RePtSe4 [#156], under an applied pressure of 1.5 GPa; rev-vdW-DF2; a-axis length 3.602 Å; unit-cell parameter c 11.14 Å; mass density 9.248 g/cc; avg. NN distance rNN 2.525 Å
MoTiTe4 [#12], +1% uniaxial strain parallel to [010]; rev-vdW-DF2; a-axis length 27.99 Å; b-axis lattice constant 3.630 Å; unit-cell parameter c 6.316 Å; mass density 6.945 g/cc; avg. NN distance rNN 2.749 Å; smallest first-neighbour distance of titanium 2.759 Å